At the r²SCAN+rVV10 level, tungsten tetraboride in P63/mmc, no. 194 shows a net spin moment of 0.00 μ_B/atom.

According to r2SCAN, HfZr2Ni in Cmcm, no. 63 has a net spin moment of 0.00 μ_B/atom.

At the r2SCAN level, HoAgTe2 in P-421m, no. 113 (remark: 4f moments left out) shows a net spin moment of 0.00 μ_B/atom.

At the optB86b-vdW level, NaNb2Te4 in P3m1, no. 156 shows a net spin moment of 0.00 μ_B/atom.

According to r²SCAN-L, Ca6Pd5 in C2/m, no. 12 has a net spin moment of 0.00 μ_B/atom.

According to HSE06, cesium lanthanum double tungstate in C2/c, no. 15 has a net spin moment of 0.00 μ_B/atom.

At the r2SCAN level, Tb3NiSi2 in Pnma, no. 62 (remark: 4f moments left out; the magnetic order is undecided) shows a net spin moment of 0.15 μ_B/atom.

At the HSE06 level, SrAu2SnSe4 in I222, no. 23 shows a net spin moment of 0.00 μ_B/atom.